tetragonal K2IrCl4F2 in I4/mmm, tetragonal; r2SCAN shifted to the HSE06 gap; refractive index at long wavelengths: 1.76; electronic permittivity: 3.11; refractive index at 589 nm: 1.83; birefringence at long wavelengths: 0.165; birefringence at 589 nm: 0.224; onset of direct absorption at 1 per μm: 2.81 eV
Y3Si2O6Cl5 in C2/m; HSE; calculated least direct gap: 6.19 eV; calculated band gap with spin-orbit coupling: 6.13 eV
Li3ScTi2S6 in P-1; r²SCAN; electrons per atom (filled shells, Sc 3d): 1.7; electrons per atom (filled shells, Ti 3d): 2.7; band centre from the valence band top (filled shells, Ti 3d): -2.93 eV; electrons per atom (filled shells, S 3p): 4.9; band centre from the valence band top (filled shells, S 3p): -3.78 eV
tetragonal YPd2Au in P4/mmm, tetragonal; r²SCAN; elastic constant (C11): 188 GPa; elastic constant (C12): 120 GPa; elastic constant (C13): 101 GPa; elastic constant (C33): 200 GPa; elastic constant (C44): 48.7 GPa; elastic constant (C66): 75.0 GPa
trigonal La2Ac3N4 in P-3m1, trigonal; r2SCAN+rVV10; states at Fermi level with spin-orbit coupling: 0.25 per eV per atom
trigonal Ni3Zn2Sb in P-3m1, trigonal; r²SCAN; absorption of a small sphere in water (400 to 700 nm): 21 μm²/μm³; absorption of a small sphere in water (700 to 1350 nm): 9.4 μm²/μm³
Ca2LaAlO in P4/mmm; r²SCAN; nearest neighbours (Ca–O): 2.41 Å; nearest neighbours (La–O): 2.54 Å; nearest neighbours (La–Al): 3.41 Å
SrEuSi in Pnma; r²SCAN; mean Bader basin volume (Sr): 22.9 Å³; mean Bader basin volume (Eu): 24.7 Å³; mean Bader basin volume (Si): 46.9 Å³
HoOs2Si2 in I4/mmm; r²SCAN; shear modulus: 91.0 GPa; Young's modulus: 234 GPa; Poisson ratio: 0.29; density: 12.1 g/cm³; hydrostatic bulk modulus: 182 GPa; universal anisotropy index: 0.15
Ba5PbI4 in I4/m; r2SCAN+rVV10; states at the Fermi level: 0.44 per eV per atom
C10H18Cu2N4O10 in P-1; r2SCAN+rVV10; bulk modulus: 26 GPa
cubic KAg3VSe4 in P-43m, cubic; r2SCAN+rVV10; electrons per atom (filled shells, K 3p): 6.0; band centre from the Fermi level (filled shells, K 3p): -14.65 eV; electrons per atom (filled shells, Ag 4d): 9.8; band centre from the Fermi level (filled shells, Ag 4d): -4.25 eV; electrons per atom (filled shells, V 3d): 3.8; band centre from the Fermi level (filled shells, V 3d): -2.67 eV
orthorhombic Sr4AuN2 in Cmcm, orthorhombic; r2SCAN+rVV10; reflectance (450 nm): 33 %; reflectance (550 nm): 32 %; reflectance (633 nm): 36 %; reflectance (650 nm): 35 %
BaLa(BO3)2 in R-3; r²SCAN; mean Bader basin volume (Ba): 25.5 Å³; mean Bader basin volume (La): 19.2 Å³; mean Bader basin volume (B): 1.7 Å³; mean Bader basin volume (O): 18.1 Å³
monoclinic ordered La2Sn0.5Si0.5Te in P2/m, monoclinic; r2SCAN+rVV10; field gradient Vzz (Sn): 2.32 ×10²¹ V/m²; field gradient's asymmetry (Sn): 0.92; field gradient Vzz (Si): 0.39 ×10²¹ V/m²; field gradient's asymmetry (Si): 0.78
monoclinic BiGa2BO6 in C2/c, monoclinic; r²SCAN; electrons per atom (filled shells, Bi 6s): 1.9; band centre from the valence band top (filled shells, Bi 6s): -7.79 eV; electrons per atom (filled shells, Bi 6p): 1.2; band centre from the valence band top (filled shells, Bi 6p): -3.42 eV; electrons per atom (filled shells, Ga 4s): 0.5; band centre from the valence band top (filled shells, Ga 4s): -6.12 eV